Simulation summary

Q: What does r²SCAN give for Li2Ba2SbBi [P-6m2]?
A: The electron effective mass m* is 0.37 m₀.